Calculated properties

formula & symmetry & system & functional & mean electron mass [m_e] \\
\hline
CaSrS$_{2}$O$_{8}$ & R$\bar{3}$ & +1.6% uniaxial strain along [0001], other dimensions held & LAK & 0.48 \\